Calculated properties

With r²SCAN+rVV10, we obtain for C$_{12}$H$_{12}$ClN$_3$O$_5$ in P$\bar{1}$, no. 2 an average Bader volume of C of 8.9 Å^3, an average Bader volume of H of 5.7 Å^3, an average Bader volume of O of 15.7 Å^3, an average Bader volume of N of 10.4 Å^3 and an average Bader volume of Cl of 30.6 Å^3.
Calculations on CaTiPt$_2$Zn in I$\bar{4}$m2, no. 119 with r2SCAN yield a wavelength at the reflectance minimum of 520 nm and a dip reflectance of 41 %.